At the r2SCAN meta-GGA level, ZrAgIn<sub>2</sub> [P4/mmm, no. 123] shows a length of lattice vector a of 4.434 Å and a c lattice constant of 4.232 Å.

According to HSE06 hybrid DFT, Ti<sub>Sn</sub> in SrSnO<sub>3</sub> [Imma, no. 74] (1 in 8) has a length of lattice vector a of 5.686 Å, a b of 8.005 Å, a c lattice constant of 5.720 Å, a doped-site bond distance d<sub>avg</sub>, averaged over the 6 nearest neighbours of 1.974 Å and a ΔV<sub>atom</sub>/V<sub>atom</sub> of -1.338 %.

According to DFT (PBEsol), In<sub>4</sub>AlP<sub>4</sub>As [I-4m2, no. 119] has a length of lattice vector a of 4.127 Å, a c lattice constant of 29.13 Å, a density ρ of 4.586 g cm⁻³, a ⟨d<sub>NN</sub>⟩ of 2.507 Å and a minimum atomic pair distance r<sub>min</sub> of 2.408 Å.

At the r2SCAN meta-GGA level, PtFeO<sub>2</sub> [R-3m, no. 166] shows a length of lattice vector a of 2.926 Å, a c lattice constant of 18.53 Å, a density ρ of 10.26 g cm⁻³, a ⟨d<sub>NN</sub>⟩ of 2.004 Å and a minimum atomic pair distance r<sub>min</sub> of 2.002 Å.

At the r2SCAN meta-GGA level, Fe<sub>Ru</sub> in Ru<sub>2</sub>Co<sub>3</sub>Cu<sub>5</sub> [P-6m2, no. 187] (16.7% Fe) shows a length of lattice vector a of 2.565 Å, a c lattice constant of 20.62 Å, a doped-site bond distance d<sub>avg</sub>, averaged over the 12 nearest neighbours of 2.546 Å and a ΔV<sub>atom</sub>/V<sub>atom</sub> of -0.647 %.

At the r2SCAN meta-GGA level, Ti5Sb3 [P63/mcm] shows a length of lattice vector a of 8.043 Å and a c lattice constant of 5.422 Å.

At the r2SCAN meta-GGA level, PtTe<sub>5</sub> [P2/m, no. 10] shows a length of lattice vector a of 5.212 Å, a b of 4.129 Å, a c lattice constant of 8.401 Å, a density ρ of 7.651 g cm⁻³, a ⟨d<sub>NN</sub>⟩ of 2.776 Å and a mean Pt–neighbor distance (6 nearest neighbors) of 2.727 Å.

According to HSE06 hybrid DFT, Y2NiF8 [C2/m] has a length of lattice vector a of 9.433 Å, a b of 7.051 Å, a c lattice constant of 4.590 Å, a density ρ of 4.462 g cm⁻³, a ⟨d<sub>NN</sub>⟩ of 2.058 Å and a conventional unit-cell parameter β of 108.7 degrees.

At the r2SCAN meta-GGA level, CsMg<sub>4</sub>P<sub>2</sub>As [P4/mmm, no. 123] shows a length of lattice vector a of 4.406 Å and a c lattice constant of 10.66 Å.

According to r2SCAN meta-GGA, Sc substituting for Ti in Ti2Co3Ni [R-3m] (1 in 8) has a length of lattice vector a of 4.676 Å, a c lattice constant of 11.99 Å, a doped-site bond distance d<sub>avg</sub>, averaged over the 16 nearest neighbours of 2.849 Å and a ΔV<sub>atom</sub>/V<sub>atom</sub> of 5.524 %.

At the r2SCAN meta-GGA level, Zr<sub>Ga</sub> in Cr<sub>2</sub>GaC MAX phase (12.5% Zr) shows a length of lattice vector a of 2.850 Å, a c lattice constant of 12.62 Å, a doped-site bond distance d<sub>avg</sub>, averaged over the 12 nearest neighbours of 2.801 Å and a ΔV<sub>atom</sub>/V<sub>atom</sub> of 1.927 %.

At the r2SCAN+D3(BJ) level, Te<sub>I</sub> in LaFBrI [R3m, no. 160] (1 in 7) shows a length of lattice vector a of 4.238 Å, a c lattice constant of 22.53 Å, a doped-site bond distance d<sub>avg</sub>, averaged over the 6 nearest neighbours of 3.388 Å and a ΔV<sub>atom</sub>/V<sub>atom</sub> of -0.049 %.